Simulation summary

Within LDA, GaTaAs2Br2 [Pm] (at 1 gigapascals) is found to have a computed smallest direct gap of 0.662 eV. Within rev-vdW-DF2, SnMgS2 [P4mm] (on the lattice of SnCdS2) is found to have a computed smallest direct gap of 0.713 eV. Within optB88-vdW, the tungsten molybdenum sulfide WMoS4 [Pmma] (at 2 gigapascals) is found to have a computed smallest direct gap of 1.389 eV. Experimentally, Mo0.5W0.5S2 (alloy, P63/mmc) at ambient pressure has a smallest direct gap of 1.86 eV (300 K, A exciton transition energy, exciton binding not added). Within r²SCAN0, Li3LaBi2 intermetallic [P-3m1] (+1% equibiaxial strain in (0001)) is found to have a computed smallest direct gap of 1.878 eV. Within HSE06, Zn6SeS2Te3 [P31m] is found to have a computed smallest direct gap of 1.283 eV. Within PBE0, Al2NP [P3m1] is found to have a computed smallest direct gap of 1.274 eV. Within PBEsol, Li2CdZnF6 [R3] (-1.5% biaxial strain in the (11-20) plane, other dimensions held) is found to have a computed smallest direct gap of 3.868 eV. the strontium lead tin oxide Sr2PbSnO6 [C2/m] was studied in GW (G₀W₀@PBE), where its computed smallest direct gap equals 1.622 eV. Within PBE+D3(BJ), BaPbSn2O6 [Pmm2] (at 4 GPa) is found to have a computed smallest direct gap of 1.391 eV. the titanium tungsten oxide TiWO5 [Pm] (lattice parameters set to ZrWO5 values) was studied in LDA, where its computed smallest direct gap equals 1.247 eV. SbF3 [Fm-3m] was studied in r²SCAN, where its computed smallest direct gap equals 4.074 eV. Mg2GeSiN4 [Pc] (shear strain of +4.5% between the [100] and [010] directions) was studied in HSEsol, where its computed smallest direct gap equals 4.978 eV. CdMgSSe [P3m1] (+1% uniaxial strain along [1-100]) was studied in LDA, where its computed smallest direct gap equals 1.244 eV. AlTaO4 [Pbcn] (+0.8% biaxial strain in the (010) plane) was studied in HSE06, where its computed smallest direct gap equals 5.052 eV. Within PBE0@PBE, SrCaPt3O8 [R3m] is found to have a computed smallest direct gap of 3.361 eV. Within PBE, the tungsten oxide WO3 [P-421m] (+1% equibiaxial strain in (001)) is found to have a computed smallest direct gap of 1.466 eV. Experiment gives unstrained WO3 (P21/c) a smallest direct gap of 3.5 eV (direct optical gap, photoelectrochemical).